Simulation summary

compound & space group & case & theory & remark & result \\
\hline
quartz (silica) & P3$_{2}$21 & pair made of an O vacancy and P incorporated on the Si sublattice, minimum-energy configuration at every charge state & DD-r²SCAN & its two charges lie on unlike sites or axes; not checked against measurements & charge-state transition level (+/0) referenced to the VBM 7.34 eV; ∂(ε(+1/0) − E$_{VBM}$)/∂P 96 meV/GPa; pressure coefficient of the depth of the (+1/0) charge transition level below the conduction band edge 33 meV/GPa \\
anatase (titanium dioxide) & - & pair made of N incorporated on the O sublattice and Al incorporated on the Ti sublattice, minimum-energy configuration at every charge state & DD-r²SCAN & not checked against measurements & charge-state transition level (4+/+) referenced to the VBM 2.30 eV; ∂(ε(+4/+1) − E$_{VBM}$)/∂P -15 meV/GPa; pressure coefficient of the depth of the (+4/+1) charge transition level below the conduction band edge 13 meV/GPa \\
3R-molybdenum disulphide & - & As incorporated on the Mo sublattice & G₀W₀@r²SCAN + r²SCAN+rVV10 relaxation energies & a charge may not be stable; not converged with the cell's size; not checked against measurements & charge-state transition level (-/2-) referenced to the VBM 1.33 eV \\
HfZrO4 & P21 & In on Hf's site, an ordered alloy & hybrid DFT (HSE06) & the host's gap may be too narrow; not checked against measurements & charge-state transition level (+/-) referenced to the VBM 0.99 eV; charge-state transition level (+/-) under the CBM 4.75 eV \\